Simulation summary

Within r2SCAN, a dilute Au solute in ScHf6N in C2/c is found to have a dissolution energy of gold of -0.50 eV, a ΔH_sol(Au) at saturation of 1.64 eV and a change in crystal volume on incorporating a single gold impurity of -8.1 Å3.

Gold dissolved at low concentration in D03 Ta₃W was studied in r2SCAN, where its dissolution energy of gold equals -0.40 eV, its ΔH_sol(Au) at saturation equals 0.07 eV and its change in crystal volume on incorporating a single gold impurity equals 0.4 Å3.

A dilute Au solute in YHf3N4 in P63/mmc was studied in r2SCAN, where its dissolution energy of gold equals 2.88 eV, its ΔH_sol(Au) at saturation equals 3.33 eV and its change in crystal volume on incorporating a single gold impurity equals 2.7 Å3.

A dilute Au solute in Ti6CN2 in P42/mnm was studied in r2SCAN, where its dissolution energy of gold equals 3.12 eV, its ΔH_sol(Au) at saturation equals 4.60 eV and its change in crystal volume on incorporating a single gold impurity equals 14.6 Å3.